Within PBEsol on HSE06 geometries, an Al interstitial (Al_i) in alpha-Al2O3 (charge +2, spin 1/2, about C3 symmetry, nucleus: Al with 6 O at 1.91 to 1.99 Å and 1 Al at 2.25 Å, part of the defect, 2.25 Å from the atom with the most spin) (remark: this charge is never the stable one; the isotropic part lacks core polarization) is found to have an a_iso(²⁷Al) of 573 MHz and a ²⁷Al dipolar hyperfine coupling b (A∥ = a_iso + 2b) of 23.9 MHz.
Within r²SCAN on HSE06 geometries, a vacancy of Al in wurtzite AlN (space group P63mc) (charge -2, spin 1/2, about Cs symmetry, nucleus: Al with 4 N at 1.80 to 1.93 Å, 4.98 Å from the atom with the most spin, mean of 2 alike) (remark: the isotropic part lacks core polarization) is found to have an a_iso(²⁷Al) of -1.32 MHz and a ²⁷Al dipolar hyperfine coupling b (A∥ = a_iso + 2b) of 0.49 MHz.